Computed values

optB88-vdW//rev-vdW-DF2 run on decomposition of adsorbed Ru(CH3)(CO)2 to adsorbed Ru(CO)2 and adsorbed CH3 on the Ru(0001) surface (remark: this method puts whole depositions too far uphill) finished: surface reaction energy ΔE, each adsorbate in its own cell = -0.28 eV
RPBE//rev-vdW-DF2 run on AlH3(ads) → AlH2(ads) + H(ads) on the Mo(110) surface (remark: this method puts whole depositions too far uphill) finished: surface reaction energy ΔE, each adsorbate in its own cell = -0.23 eV